Simulation summary

crystal, space group, method, remark, E_f [eV/atom]
CuLa2, I4/mcm, PET-OMat-S (machine-learned potential), -, -0.1
PdRh2Sn, I4/mmm, OFR2, doubtful: it includes the strain energy of another functional's geometry, -0.3
GeInNaO4, I-4, GGA-PBEsol, -, -1.6
normal spinel magnesium orthostannate, -, r2SCAN meta-GGA, -, -2.5
AlLaNi, C2/m, r2SCAN meta-GGA, -, -0.5
Ag2AuBaPt, I4mm, GGA-PBEsol, -, -0.3
BCCo4Sc2Si2, Amm2, DFT-LDA, -, -0.7
LiSScTe, P3m1, GGA-PBEsol, -, -1.4
GaTi2Zn, P4/mmm, GGA-PBEsol, -, -0.4
Bi2CdK4, R-3m, WC, -, -0.4
AsIn4NPSb, I-4, PBEsol+D3(BJ), -, 0.0
Na2CdTiO4, I-4, SevenNet-l3i5+D3(BJ) (machine-learned potential), -, -2.1